{"formula": "HfSiO4", "sg": "P-3m1", "xc": "DFT-r2SCAN", "unit-cell parameter a [Å]": 5.504, "lattice parameter c [Å]": 10.13, "crystal density [g/cm3]": 3.382, "⟨d_NN⟩ [Å]": 1.735, "experiment": "HfSiO4 (hafnon, zircon type, I41/amd): density = 7 g/cm³"}
{"formula": "SnGeSi10", "sg": "Cm", "case": "-1% biaxial strain in the (100) plane", "xc": "DFT-r2SCAN", "directionally averaged hole effective mass (harmonic mean) [m_e]": 0.207, "elastic strain energy [meV/atom]": 2.900, "mean in-plane stress σ_∥ (positive = tensile) [GPa]": -2.185}
{"formula": "Sn2Pb3Si3", "sg": "R3m", "xc": "DFT (LDA)", "formation enthalpy [eV per atom]": 0.34}
{"formula": "CdF2", "case": "nanosheet, +3.2% uniaxial strain along a shortest lattice vector", "xc": "PBE+D3", "theoretical min. direct gap [eV]": 3.776}
{"formula": "MoCu", "sg": "P4/nmm", "xc": "DFT-PBEsol", "basal-plane resistivity scaling figure of merit (ρ_0λ) [10⁻¹⁶ Ω m²]": 9.331, "c-axis resistivity–mean free path product [10⁻¹⁶ Ω m²]": 12.47}
{"formula": "defect chalcopyrite CdAl2Se4", "sg": "I-4", "xc": "DFT-PBEsol", "static k value": 9.3}
{"formula": "YScAlN3", "sg": "Imm2", "case": "-1% biaxial strain in the (010) plane", "xc": "DFT-PBEsol", "d_max from Sc to its first coordination shell [Å]": 2.339, "(010) out-of-plane strain [%]": 0.718}
{"formula": "ordered Sb2Se1.5Te1.5", "case": "nanosheet, +4.5% biaxial strain in its plane", "xc": "DFT-r2SCAN", "theoretical bandgap [eV]": 0.62}
{"formula": "ordered Sn0.25Si0.75C", "sg": "P-43m", "case": "-1.2% uniaxial strain along [111]", "xc": "DFT-r2SCAN", "remark": "without LO-TO splitting", "highest-frequency Γ mode without LO–TO splitting [cm⁻¹]": 816}
{"formula": "LiNa2AsO4", "sg": "P-6m2", "xc": "SevenNet-l3i5 (machine-learned potential)", "formation enthalpy [eV per atom]": -1.28}
{"formula": "ordered Co2Ge0.5Si0.5", "sg": "C2/m", "case": "on the lattice of Pt4GeSi", "xc": "DFT-PBE", "DOS within ~0.2 eV of E_F [states/eV per atom]": 1.793, "spin polarisation near the Fermi level [%]": -71.30, "largest atomic spin magnetic moment [μ_B]": 1.042}
{"formula": "MgZn3O4", "sg": "Cm", "xc": "DFT-PBEsol", "electron effective mass [m_e]": 0.20}
{"formula": "Al3Ga2InN6", "sg": "P3m1", "xc": "DFT-PBE", "theoretical min. direct gap [eV]": 1.268}
{"formula": "Cd4Hg2SeTe5", "sg": "P3m1", "case": "+1.2% biaxial strain in the (0001) plane", "xc": "DFT-PBEsol", "average volume per atom [Å³ per atom]": 33.8}
{"formula": "Ti2TaZrSi4", "sg": "Cmmm", "xc": "DFT-PBEsol", "unit-cell parameter a [Å]": 7.346, "lattice constant b [Å]": 8.931, "lattice parameter c [Å]": 3.754, "crystal density [g/cm3]": 6.476, "⟨d_NN⟩ [Å]": 2.617, "minimum distance from Ti to its nearest neighbors [Å]": 2.629}
{"formula": "Ba2PbSnF8", "sg": "P4mm", "xc": "PET-MAD-S 1.6+D3(BJ) (machine-learned potential)", "bulk modulus B [GPa]": 40}
{"formula": "ZrZnCu2S4", "sg": "I-42m", "xc": "DFT (LDA)", "average volume per atom [Å³ per atom]": 18.9}
{"formula": "NiBi2HfO6", "sg": "R3", "xc": "DFT-PBEsol", "crystal density [g/cm3]": 9.559, "⟨d_NN⟩ [Å]": 2.105, "unit-cell parameter a [Å]": 5.670}
{"formula": "MoNbN2", "sg": "P-3m1", "xc": "PET-MAD-S 1.6 (machine-learned potential)", "remark": "without LO-TO splitting", "highest-frequency Γ mode without LO–TO splitting [cm⁻¹]": 561}
{"formula": "NiN6H12O4", "sg": "C2/m", "case": "+3.6% uniaxial strain along [010]", "xc": "r2SCAN+rVV10", "d_max from H to its first coordination shell [Å]": 1.022, "average transverse strain [%]": -0.724}
{"formula": "AlInO3", "sg": "R3c", "xc": "DFT (LDA)", "remark": "doubtful: it includes the strain energy of another functional's geometry", "formation enthalpy [eV per atom]": -2.58}
{"formula": "Nb4Co2Na2O13", "sg": "C2/m", "xc": "PBE+U", "average volume per atom [Å³ per atom]": 13.9}
{"formula": "Mo3Ta", "sg": "P4/mmm", "xc": "SevenNet-l3i5 (machine-learned potential)", "total energy with respect to the Fm-3m-ordered phase [meV/atom]": -16.26}
{"formula": "hcp Ni", "sg": "P63/mmc", "case": "+1.6% uniaxial strain along [1-100]", "xc": "MACE-MPA-0 (machine-learned potential)", "lowest ω_opt(Γ) (< 0 if imaginary) [cm⁻¹]": 133.7}
{"formula": "InGaAsSb", "sg": "Pmm2", "case": "+4.5% shear strain between [100] and [010]", "xc": "vdW-DF-C09", "elastic strain energy [meV/atom]": 3.199, "shear stress [GPa]": 0.795}
{"formula": "AgSbBr4", "sg": "P3m1", "xc": "r2SCAN+rVV10", "theoretical min. direct gap [eV]": 1.233}
{"formula": "zinc-blende HgS", "xc": "DFT-PBEsol", "polycrystalline longitudinal sound velocity [km s⁻¹]": 3.293, "speed of sound (shear waves, polycrystal) [km s⁻¹]": 1.443, "Debye temperature derived from elastic moduli [K]": 164.9, "experiment": "HgS (cinnabar, P3121): longitudinal speed of sound = 2.4 km/s, transverse speed of sound = 1.27 km/s; HgS (phase not stated): Debye temperature = 152 K (calorimetric, extrapolated to 0 K)"}
{"formula": "Ti2HfN3", "sg": "C2/c", "xc": "DFT-PBE", "DOS within ~0.4 eV of E_F [states/eV per atom]": 0.422, "total energy with respect to the Immm-ordered phase [meV/atom]": 1.317}
{"formula": "Cr4GaCuS8", "sg": "F-43m", "case": "+2% uniaxial strain along [111], other dimensions held", "xc": "DFT-PBE", "remark": "doubtful", "DOS within ~0.4 eV of E_F [states/eV per atom]": 0.105, "spin polarisation near the Fermi level [%]": 43.66, "uniaxial stress (tension positive) [GPa]": 2.970}
{"formula": "Pb3Si3CGe5", "sg": "P3m1", "xc": "PET-OMat-S (machine-learned potential)", "Hill shear modulus [GPa]": 26.59, "Young's modulus (Voigt–Reuss–Hill average) [GPa]": 68.16, "C11 [GPa]": 86.22, "C12 [GPa]": 29.25, "C13 [GPa]": 35.83, "C33 [GPa]": 95.93}
{"formula": "ordered SnS0.5Se0.5", "sg": "Pmn21", "case": "at 4 GPa", "xc": "r2SCANh", "theoretical bandgap [eV]": 1.11}
{"formula": "Ge2SiN4", "sg": "Cc", "case": "-1.5% biaxial strain in the (001) plane", "xc": "PET-OMAD-S (machine-learned potential)", "elastic strain energy [meV/atom]": 6.848, "mean in-plane stress σ_∥ (positive = tensile) [GPa]": -6.958}